Computed values

As4CuPdSr2 (Amm2) was studied in PBEsol, where its E_form equals -0.73 eV atom⁻¹.
A neutral Sn vacancy in Hf4AuSnN2 (P-6m2) (32-atom cell, from the pure elements) was studied in HSE06 (remark: doubtful: it includes the strain energy of another functional's geometry), where its E_form equals 1.75 eV.
Within r²SCAN, CoCu5Pt4(001) surface (P-1) (11.3-Å-thick slab) is found to have a net spin moment of 0.29 Bohr magnetons per atom.
Si substituting for P (site 1 of 2) in In4P2AsSb (I-4) (1 in 10) was studied in LDA (remark: doubtful: it includes the strain energy of another functional's geometry), where its substitution energy equals 1.38 eV.